{"compound": "H interstitial in amorphous InGaZnO4 (cooling rate 270 K/ps)", "system": "site mean", "method": "DFT-r2SCAN", "remark": "a learned potential made the glass; not checked against measurements; in r2SCAN it would probably ionise first at some sites", "lowest barrier for a single H hop between metal atoms, charge state -1 [eV]": 0.83}